DFT results

When magnesium incorporated on the silicon sublattice (Mg_Si) in zircon (ZrSiO₄) is calculated with r²SCAN (remark: this charge state isn't settled), the Bader charge of the Mg atom in charge state +3 is 1.74 e, the Bader charge of the Mg atom in charge state +2 is 1.74 e, the Bader charge of the Mg atom in charge state +1 is 1.74 e and the Bader charge of the Mg atom in charge state -2 is 1.73 e.